Computed values

compound  symmetry  system  functional  remark  result
Cl1 O2 U1  -  2D sheet  DFT-r2SCAN  -  ionization energy 6.3 eV
ordered Mg₀.₄Cd₀.₆S₀.₂Se₀.₈  Cm, no. 8  neutral Mg vacancy (next to 3 S and 1 Se), 30-atom cell, μ_i = μ_i(pure element)  DFT (LDA)  doubtful: it includes the strain energy of another functional's geometry  ΔE_f 5.5 eV
Ga1 Nb6 Pt1  I4/mmm, no. 139  -  DFT-r2SCAN  -  electronic DOS in a window of about ±0.2 eV centered on the Fermi energy 0.857 states/eV per atom
Ba1 Cu1 Sc1 Se3  Cmcm, no. 63  Bi incorporated on the Se sublattice (6-fold site), site fraction 1/18  DFT-HSE06  -  calculated largest energy gap near the Fermi level 0.945 eV; calculated highest occupied to lowest unoccupied eigenvalue gap 0.000 eV
Hf2 S6 Ti1  P3̄1m, no. 162  2D sheet, 2-layer slab  DFT-HSE06  -  E_vac − E_CBM 5.2 eV
(001) Cd2 O4 Si1 surface  Fddd, no. 70  5.9 Å thick  DFT-PBEsol  -  E_vac − E_CBM 5.4 eV
Au4 Cu1 Ga2 Sr1  R3̄m, no. 166  Li incorporated on the Cu sublattice, site fraction 1/4  DFT-r2SCAN  -  a-axis length 4.408 angstrom; unit-cell parameter c 27.83 angstrom; mean dopant–neighbour distance over the 8 closest atoms 2.646 angstrom; change in average atomic volume -0.239 %
Co2MgAl  I4/mmm  -  DFT-PBEsol  -  atomic volume 12 Å³/atom